Calculated properties

Within r²SCAN+rVV10, a surface O atom (bonded to 2 Al, and to B of the adsorbate; 0.3 Å below the adsorbate-free surface's top heavy atom) beside intact adsorbed BCl3 on amorphous Al2O3 bearing 7.2 fluorine atoms per square nanometer (coverage 0.90 per nm²) (remark: one small patch, and a learned potential made the glass; the surface is metastable, as it has a lower form; partly dissociated, with a bond stretched by over 18%; at best metastable, as a reacted form is lower; a bond of the surface opens) is found to have a shortest bond length O-Al of 1.84 Å, a longest bond length O-Al of 1.92 Å and a bond length O-B (to the adsorbate) of 1.41 Å.